## W2NbZrN4 in Pmm2, (001) in-plane biaxial strain of -1.5%
PBE results
density of states within about 0.2 eV of the Fermi level: 0.263 states/eV per atom

## AlSc3C in Pm-3m, at the lattice parameters of Ti3AlC
PBEsol results
remark: doubtful
density of states within about 0.2 eV of the Fermi level: 0.266 states/eV per atom

## Zr2CN in P4/mmm
PBE results
density of states within about 0.2 eV of the Fermi level: 0.255 states/eV per atom
mean Fermi velocity: 7.898 10⁵ m/s

## LiMg in R-3m
PBE results
density of states within about 0.2 eV of the Fermi level: 0.411 states/eV per atom
mean Fermi velocity: 8.669 10⁵ m/s

## SnWS2Se2 in P3m1
PBE+D3(BJ) results
density of states within about 0.2 eV of the Fermi level: 0.244 states/eV per atom

## Ni3PdPt2Fe2 in Pmm2, -3% uniaxial strain parallel to [001]
vdW-DF-cx results
density of states within about 0.2 eV of the Fermi level: 0.858 states/eV per atom
spin polarisation near the Fermi level: -57.13 %
largest spin moment on one atom: 3.009 μB

## AlAgTe2 in P-3m1, (0001) in-plane biaxial strain of +3%
PBEsol results
remark: doubtful
density of states within about 0.2 eV of the Fermi level: 0.190 states/eV per atom

## TiTa2NbC4 in Cmmm, +4.5% shear strain between [100] and [001]
PBE results
density of states within about 0.2 eV of the Fermi level: 0.339 states/eV per atom

## CuCo in Pmm2
LAK results
density of states within about 0.2 eV of the Fermi level: 0.647 states/eV per atom
spin polarisation near the Fermi level: -58.02 %
largest spin moment on one atom: 2.002 μB

## TaTiGe2 in Pmm2
PBE results
density of states within about 0.2 eV of the Fermi level: 0.447 states/eV per atom
mean Fermi velocity: 5.775 10⁵ m/s

## Al5Rh4Ir in P4/m
PBE results
density of states within about 0.2 eV of the Fermi level: 0.270 states/eV per atom

## ReZnS4 in P2/m, at a pressure of 12 GPa
PBEsol results
density of states within about 0.2 eV of the Fermi level: 0.432 states/eV per atom

## W2Ti in Cmmm, (001) biaxial strain, ε_∥ = +1.5%, ε_⊥ = 0
revPBE results
density of states within about 0.2 eV of the Fermi level: 1.028 states/eV per atom
energy relative to the unstrained cell: 11.27 meV/atom
mean in-plane stress, positive in tension: 7.013 GPa

## NbWO4 in Cmmm, -0.5% uniaxial strain parallel to [010]
LDA results
density of states within about 0.2 eV of the Fermi level: 0.463 states/eV per atom
energy relative to the unstrained cell: 0.491 meV/atom
uniaxial stress, positive in tension: -2.867 GPa

## OsPtLi2O6 in R-3
LDA results
density of states within about 0.2 eV of the Fermi level: 0.423 states/eV per atom

## Si4GeCSn2 in Cm, (001) in-plane biaxial strain of -0.75%
LDA results
density of states within about 0.2 eV of the Fermi level: 0.097 states/eV per atom
energy relative to the unstrained cell: 1.234 meV/atom
mean in-plane stress, positive in tension: -1.253 GPa

## AgAu2 in P63/mmc
r2SCAN+D3(BJ) results
density of states within about 0.2 eV of the Fermi level: 0.236 states/eV per atom

## PtRu4 in I4/mmm
WC results
density of states within about 0.2 eV of the Fermi level: 0.952 states/eV per atom

## Nb2W3C2N3 in Pm, +1% biaxial strain in the (010) plane
PBEsol results
density of states within about 0.2 eV of the Fermi level: 0.173 states/eV per atom

## NiIrGe in P63/mmc
rSCAN results
density of states within about 0.2 eV of the Fermi level: 0.499 states/eV per atom

## hexagonal WC in P-6m2, under +3.6% shear between [1-100] and [11-20]
r²SCAN results
density of states within about 0.2 eV of the Fermi level: 0.127 states/eV per atom
energy relative to the unstrained cell: 10.35 meV/atom
shear stress: 8.858 GPa

## HfTaN2 in P-6m2, at 8 GPa
PBEsol results
density of states within about 0.2 eV of the Fermi level: 0.311 states/eV per atom
mean Fermi velocity: 5.089 10⁵ m/s

## Sc in Im-3m
PBE results
density of states within about 0.2 eV of the Fermi level: 2.587 states/eV per atom
mean Fermi velocity: 2.243 10⁵ m/s
elastic constant C11: 52.48 GPa
elastic constant C12: 53.09 GPa
elastic constant C44: 31.26 GPa
shear modulus (Hill average): 11.47 GPa
lab value: Sc (P63/mmc): shear modulus = 29.4 GPa (298 K)

## GeSb2S4 in R-3m, +0.5% biaxial strain in the (0001) plane
optB86b-vdW results
density of states within about 0.2 eV of the Fermi level: 0.390 states/eV per atom

## Cd2CaBaO4 in P4/mmm
PBE results
density of states within about 0.2 eV of the Fermi level: 0.092 states/eV per atom

## Ni5Ti in F-43m
r2SCAN+rVV10 results
density of states within about 0.2 eV of the Fermi level: 0.969 states/eV per atom

## Mo3WN4 in C2/m, (100) in-plane biaxial strain of -2.4%
PBEsol results
density of states within about 0.2 eV of the Fermi level: 0.468 states/eV per atom
energy relative to the unstrained cell: 27.33 meV/atom
mean in-plane stress, positive in tension: -18.74 GPa

## SiC in P3m1
LDA results
density of states within about 0.2 eV of the Fermi level: 0.162 states/eV per atom

## PtTaTe4 in P2/m
optB88-vdW results
density of states within about 0.2 eV of the Fermi level: 0.621 states/eV per atom

## NbCrN2 in Pmm2
r²SCAN results
density of states within about 0.2 eV of the Fermi level: 0.455 states/eV per atom
mean Fermi velocity: 2.744 10⁵ m/s

## Na2PbSn in P63/mmc
optB86b-vdW results
remark: doubtful
density of states within about 0.2 eV of the Fermi level: 0.377 states/eV per atom

## VMnP2 in P-3m1
vdW-DF-cx results
density of states within about 0.2 eV of the Fermi level: 0.753 states/eV per atom
mean Fermi velocity: 2.469 10⁵ m/s
spin polarisation near the Fermi level: -1.04 %
largest spin moment on one atom: 1.706 μB